According to rev-vdW-DF2, Ru(cyclo[CH2CHCHCHCHCH])(CO)3 adsorbed on Al-terminated RuAl(100) (remark: this method missed its lab check; some starts fell apart, so it may be short-lived) has a ΔE_form (ref. Ru(s), CH4(g), H2O(g), H2(g)) of 10.49 eV.

According to r²SCAN, Al-site As (As_{Al}) in wurtzite AlN (defect charge of +2) (remark: such values missed their lab check) has an initial-state N 1s core-level shift (CLS) in binding energy vs. pristine bulk, mean over 4 atoms 1.8 Å from the defect centre of 2.69 eV and a N 1s E_B(defective) − E_B(pristine) in the initial-state picture for an atom 3.1 Å from the defect centre of 0.98 eV.

At the spin-polarized r2SCAN+rVV10 on geometries relaxed without spin level, a shorted PbTiO3 FeCAP (P4mm phase, (001) orientation) with VO2-terminated SrVO3(001) on both sides (film: 17 cation layers, termination: PbO, electrodes: SrVO3 (cubic perovskite) strained to the film, model: abrupt single-domain) (remark: the same calculation in r2SCAN+rVV10 missed its lab check; carriers spilled into the film in r2SCAN+rVV10, so barriers and fields reflect a pinned band edge, not the interface; includes any change in the interface's bonding) shows a change in the interfacial barrier E_C − E_F on ferroelectric switching (P away from minus toward the electrode) of 1.26 eV.

According to optB88-vdW//rev-vdW-DF2, surface-bound CH3O on the (111) facet of copper (periodic surface cell of 0.9 square nanometres) has a mean energy of formation per adspecies at a surface density of 8.9 nm⁻², relative to CH4(g), H2O(g) and H2(g) of 1.03 eV and a mean energy of formation per adspecies at a surface density of 10.0 nm⁻², relative to CH4(g), H2O(g) and H2(g) of 1.17 eV.

According to ωB97X-D3(BJ), gaseous SiCl(NH2)3 (name: triaminochlorosilane) has a d(Si–Cl) of 2.073 angstrom, a Si–N distance (center to ligand) of 1.699 angstrom, a smallest chlorine–silicon–nitrogen angle of 103 deg, a largest Cl–Si–N bond angle of 118 deg, a min ∠N-Si-N of 106 deg and a largest N–Si–N bond angle of 123 deg.

According to r2SCAN-D4/SMD//B3LYP-D4, Si-Ge bond oxidation in an aqueous medium with HO2⁻ as the oxidant (SiGe represented by a Si(OH)3-GeH3 cluster) (multistep oxidation in 1 M etchant with 3 extra explicit solvent waters) (remark: this method missed its lab check; ωB97M-V's barriers for Ge and SiGe are far above those from measured etch rates) has an overall free-energy barrier ΔG‡ (25 °C, largest climb from the reactants or any earlier minimum) of 39.4 kJ/mol and a log10 of the Eyring rate constant per bond (s⁻¹) at 25 °C and 1 M etchant of 5.9.

At the HSE06 level, Si-site Ge (Ge_{Si}) in β-Si3N4 (P63/m) (remark: the host's gap may be too narrow) shows a transition level (0/-2) above E_v of 4.74 eV and a transition level (0/-2) below E_c of 1.03 eV.

According to ωB97X-D3(BJ), gaseous TiH2Cl2⁺ (doublet, rearranged, cation of: dichlorodihydridotitanium) has a shortest d(Ti–H) of 2.049 angstrom and a shortest d(Ti–Cl) of 2.129 angstrom.

At the r2SCAN on r2SCAN+rVV10 geometries level, a C atom (in C5HF6O2; bonded to O and 2 C) of reacted hexafluoroacetylacetone (enol) (split into C5HF6O2 (on Ga and O) and H (on O)) on bare β-Ga2O3(010) (coverage 0.73 per nm²) (remark: the surface is metastable, as it has a lower form; other products may be lower) shows an initial-state Bader charge of C (no core hole) of 1.01 e.

At the rev-vdW-DF2 level, the band of the in-plane vibration of H bonded to three Mo (mixed with the up-and-down vibration of H bonded to three Mo; 2 modes per cell) at the reacting site after the step EtSH → SEt* + H* (EtSH dissociates at a bond to H) on bare Mo(110) (1.1 nm² cell) (remark: such values missed their lab check in r2SCAN+rVV10; the product may have lower forms) shows an intensity-weighted band center in the harmonic approximation of 725 cm-1.

At the transition-state theory on rev-vdW-DF2//r2SCAN+rVV10 level, the reaction O-H* + BCl3 → O-BCl2* + HCl (first ligand exchange) on amorphous SiO2 with 4.1 OH per nm² (1.45 nm² cell) (remark: r2SCAN+rVV10 missed its lab check on barriers; one patch of a glass that a learned potential made) shows a log10 of the reaction rate per free site in s⁻¹ from the gas at 1 Torr and 300 °C of 4.5, a log10 of the reaction rate per free site in s⁻¹ from the gas at 1 Torr and 400 °C of 4.0, a log10 k_ads→TS (k in s⁻¹) at 100 °C of 9.2, a log10 k_ads→TS (k in s⁻¹) at 200 °C of 10.0, a log10 k_ads→TS (k in s⁻¹) at 300 °C of 10.5 and a log10 k_ads→TS (k in s⁻¹) at 400 °C of 10.9.

According to PBE0-D3(BJ)//ωB97X-D3(BJ), the AlF + Cl⁺ + 2e⁻ channel in the electron ionization of gas-phase AlFCl (remark: not checked against measurements) has a thermochemical threshold E_th(0 K) of 15.97 eV.

According to r²SCAN, interstitial W in rhombohedral YOF (R-3m) (remark: the spin is unsure; a lower state may be missing; this charge state isn't settled) has a local magnetic moment on the W atom in charge state +4, within its PAW sphere of 1.43 μB, a local magnetic moment on the W atom in charge state +3, within its PAW sphere of 0.75 μB and a local magnetic moment on the W atom in charge state +1, within its PAW sphere of 0.81 μB.

At the B2GP-PLYP-D3(BJ)//ωB97X-D3(BJ) level, the gas-phase ion-pair formation e⁻ + AlMe(OAc) → AlMe⁺ + OAc⁻ + e⁻ (remark: not checked against measurements) shows a thermochemical threshold E_th(0 K) of 8.70 eV.

At the PBEsol on HSE06 geometries level, the model's 35 Si atoms bonded to four O in the amorphous SiO2 in a stack of a-Hf0.5Zr0.5O2-coated a-SiO2 (remark: atoms' shifts narrowly missed their lab check; one small model of the interface; the frozen core made Si's shifts 12% too large in test molecules) shows a mean initial-state Si 2p BE shift vs. the mean line inside the a-SiO2 of -0.02 eV, a minimum initial-state Si 2p core-level shift relative to the mean line inside the amorphous SiO2 of -0.61 eV and a maximum initial-state Si 2p XPS chemical shift, measured from the mean peak position inside the amorphous SiO2 of 0.49 eV.

At the PBEsol level, Al4Ca (I4/mmm) (remark: not checked against measurements) shows a product of bulk resistivity and electron mean free path for current along a, with constant mean free path of 14.4 ×10⁻¹⁶ Ω m², a product of bulk resistivity and electron mean free path for current along c, with constant mean free path of 28.4 ×10⁻¹⁶ Ω m² and a direction-averaged ρ₀λ product (constant mean free path approximation) of 17.2 ×10⁻¹⁶ Ω m².

According to B3LYP-D4/C-PCM, the first transition state in the aqueous cleavage of the Si-Si bond of Si(OH)3-SiH2BH3⁻ (a cluster model of boron-doped silicon) by F⁻ (3 further explicit waters, etchant at 1 mol/L, associative path; at this point: Si-F forms) (remark: continuum solvation is poor at so high a charge) has a Si–Si distance to the leaving group of 2.344 angstrom, a magnitude of the imaginary wavenumber of 144 cm-1, a Si-F distance (forming bond) of 2.258 angstrom and an entering group–reaction centre–leaving group angle of 85 deg.

At the DD-RSH-CAM level, interstitial N in cubic BAs (F-43m) (remark: a lower state may be missing; this method missed its lab check on levels) shows a ZPL for capture of a valence-band hole (initial charge state -1) of 1.04 eV, a Franck-Condon shift d_FC for capture of a hole by a center of charge -1 of 0.16 eV, a mean phonon energy ħω for hole capture at q = -1 of 60 meV, a Huang–Rhys factor S (lower bound, hole capture, q = -1) of 2.7, a ΔE_b (classical, nonradiative hole capture, q = -1) of 1.21 eV and a luminescence peak if a centre of charge -1 captures a hole radiatively of 0.88 eV.

According to scalar-relativistic ωB97M-V, a single gas-phase pair of neutral Na and Pd atoms (head-on approach along the lowest potential curve found, at the stated c.m. energy) (remark: not checked against measurements) has a classical turning point at 1 eV of 1.908 angstrom, a classical turning point at 3 eV of 1.729 angstrom, a classical turning point at 10 eV of 1.473 angstrom, a classical turning point at 30 eV of 1.231 angstrom, a classical turning point at 100 eV of 0.962 angstrom and a classical turning point at 300 eV of 0.721 angstrom.

At the rev-vdW-DF2 level, the reaction CH3OH* → CH3* + OH* on Si-terminated CoSi2(111) (remark: this method missed its lab check) shows a transition-state energy relative to the adsorbed reactant of 1.13 eV and a transition-state energy referenced to the vapor-phase reactant of 0.58 eV.

At the r2SCAN+rVV10//rev-vdW-DF2 level, H transfer from N2H4* to Me-amd* to form HMe-amd* and NH2NH* on Rh(111) (HMe-amd: N,N'-dimethylacetamidine, Me-amd: N,N'-dimethylacetamidinate) (remark: not checked against measurements; the slab's lower magnetic state isn't used) shows a ΔE_rxn (species adsorbed separately) of -0.43 eV.

According to rev-vdW-DF2, CH2NH adsorbed on Si-terminated PtSi(011) (axes b < a < c) (remark: this method missed its lab check on binding energies) has an adsorption free energy in the harmonic approximation at 200 °C and 10 Pa of -0.71 eV, an adsorption free energy in the harmonic approximation at 300 °C and 10 Pa of -0.45 eV and an adsorption free energy in the harmonic approximation at 400 °C and 10 Pa of -0.19 eV.

According to r2SCAN+rVV10, the reaction Mo(C6H6)2 → Mo(C6H6)* + C6H6* at a full inhibitor layer of acetic acid (bound by AcOH → C2H3O2* + ½ H2; 7.4 per nm²), less one molecule per cell, on clean tungsten (110) surface (1.48 nm² periodic slab model) (remark: not checked against measurements; a lower path may exist; a surface atom is drawn up, over an unknown barrier; from a constrained structure, not a true saddle; the inhibitors move aside, over an unknown barrier) has a barrier height measured from the adsorbed state of 8.90 eV.

At the HSE06-D3(BJ)//r2SCAN+rVV10 level, the reaction H(g) + Cl* → HCl(g) (abstraction by a radical) at a surface Si atom on chlorine-covered silicon (001)-2×1 surface with a single subsurface carbon atom immediately under the reacting site (2.36 nm² simulation cell) (remark: r2SCAN+rVV10 missed its lab check on barriers) shows a ΔE‡ (from the adsorbed state) of 0.40 eV, an E_TS relative to separated reactants of 0.38 eV, a reverse barrier from the adsorbed products of 0.92 eV and an overall energy barrier including desorption (largest rise from any state to a later one) of 0.40 eV.

According to ωB97M-V/SMD//B3LYP-D4, the Ge-Si bond-breaking step in wet etching of SiGe (modeled by the GeF3-SiH3 cluster) by liquid water (+3 explicit H2O, pure H2O, associative) (remark: this method missed its lab check; no saddle was found, so a constrained structure stands in for it) has a TS1 electronic energy relative to the free reactants (Ge-O bond forms) of -25.1 kJ/mol.

At the r2SCAN+rVV10 level, W adatom on freestanding pristine 1H-WSe2 monolayer, biaxially stretched by 2% (in the ground-state configuration) (remark: a lower state that displaces an atom of the sheet isn't counted) shows a distance of the atom from the monolayer mid-plane of 0.00 angstrom, a Bader charge of W of 0.96 e, a Hirshfeld magnetic moment of W of 0.00 μB, a spin moment of the whole cell (N↑ − N↓) of 0 μB, a r_min(W–Se) of 2.51 angstrom and a closest W-W contact of 2.58 angstrom.

At the r2SCAN ΔSCF on r2SCAN+rVV10 geometries level, a Si atom (in C3H9Si; bonded to 3 C, and to Si of the surface) of the adsorbed product of the step Si-H* + SiMe3(NMe2) → Si-SiMe3* + HNMe2 on H-terminated Si0.5Ge0.5(100)-(2×1) (one H per dimer atom) (surface coverage 0.82 nm⁻²) (remark: not checked against measurements; one random arrangement of the alloy; the product may have lower forms) shows a Si 2p3/2 binding energy minus that of Si coordinated by one N and 3 C in gas-phase N-(trimethylsilyl)dimethylamine of -1.39 eV, an initial-state part of the Si 2p3/2 shift (relative to Si bonded to N and 3 C in gaseous SiMe3(NMe2)) of 0.58 eV and a final-state (screening) part of the Si 2p3/2 shift (relative to Si bonded to N and 3 C in gaseous SiMe3(NMe2)) of -1.97 eV.

According to r²SCAN, an O atom (bonded to 1 Ga and 3 Zn; 2.54 Å from the defect) at interstitial H (charge +1; as a hydroxyl; nearest metals Ga at 2.5 Å, Zn at 2.6 Å, Zn at 2.6 Å, Ga at 2.7 Å and In at 2.7 Å) in a-InGaZnO (In:Ga:Zn = 1:1:2) (remark: such values missed their lab check; a learned potential made the glass) has a ¹⁷O quadrupolar coupling constant C_Q of -1.25 MHz and a quadrupolar asymmetry parameter η_Q of 0.73.

According to harmonic transition-state theory on RPBE//rev-vdW-DF2, the reaction TiCpCl3* → Ti(cyclo[CCHCHCHCH])Cl3* + H* on Si-terminated C54-TiSi2(111) (remark: the reactant is unbound in this method, so this means little) has a log10 k_f(200 °C) in s⁻¹ of -0.2, a log10 k_f(300 °C) in s⁻¹ of 2.0 and a log10 k_f(400 °C) in s⁻¹ of 3.6.

According to rev-vdW-DF2, MoO(HCl)(NH2) on β-Mo2N(001) with both Mo and N atoms in the terminating layer (remark: some starts fell apart, so it may be short-lived) has a shortest bond from adsorbate Mo to surface Mo of 2.71 angstrom, a closest N(ads)–Mo(surf) contact of 2.17 angstrom, a closest O(ads)–Mo(surf) contact of 2.04 angstrom, a d_Mo–Cl of the adsorbed species of 2.48 angstrom, a d_Cl–H of the adsorbed species of 1.34 angstrom and a d_Mo–N of the adsorbed species of 2.11 angstrom.

According to HSE06 on r2SCAN geometries, an O atom (neighbours Ga at 1.83 Å (which has 3 O), Ga at 1.83 Å (4 O), In at 2.19 Å (5 O); 3.41 Å from the defect) at an O vacancy holding one H (charge 0; as H on metal; the missing O was bonded to 1 In and 2 Ga; nearest metals Ga at 1.6 Å, Ga at 1.9 Å, In at 2.5 Å, Zn at 3.3 Å and In at 3.5 Å) in a-InGaZnO (In:Ga:Zn = 1:3:2) (remark: a learned potential made the glass; it may ionize in a larger cell; this form is never the stable one in HSE06) has a s-orbital spin population in the atom's PAW sphere of 0.005 electrons and a p-electron spin moment of the atom within its PAW sphere of 0.048 electrons.

According to PBEsol + Landauer transport, P substituting for Sc at the Σ11 (113)[1-10] symmetric tilt grain boundary in L12 Al3Sc (areal solute density 1.81 atoms/nm²) (remark: the same calculation in r2SCAN missed its lab check on pure metals' clean boundaries; the solute changed the boundary's structure; may not be converged) has an excess specific resistance relative to the clean boundary of -0.31 fΩ m², a resistance-area product of 1.41 fΩ m², an electron reflection coefficient R (mean) of 44.7 % and a Landauer conductance divided by cross-sectional area of 0.3180 ×10¹⁵ S/m².